rev-vdW-DF2 gives Cl2HLu (P63/mmc) a magnetization M of 0.00 μB per atom.
r²SCAN predicts that lithium fluoroborate (LiBF4) (I-42m) has a magnetization M of 0.00 μB per atom.